Simulation summary

When wurtzite Al0.67Sc0.33N with 8.33% La on the cation sublattice ((0001) film, -2% biaxial strain, Al28Sc16La4N48 SQS cell, homogeneous polarization switching via the h-BN-like structure) is calculated with r2SCAN meta-GGA (remark: not checked against measurements), the polarization reversal barrier is 438.0 meV per formula unit, the reaction energy of polarization switching, E_final − E_initial, without dopant rearrangement is 11.3 meV per formula unit and the spontaneous polarization Ps (half the switched charge along c) is 116.1 μC/cm².
When polar orthorhombic (Pca21) HfO2 ((001) film, +2% biaxial strain, homogeneous switching via the tetragonal phase) is calculated with RPA@r2SCAN on r2SCAN+rVV10 geometries (remark: not checked against measurements; the tetragonal structure is no minimum here, so the path may pass by others), the polarization reversal barrier is 90.3 meV per formula unit.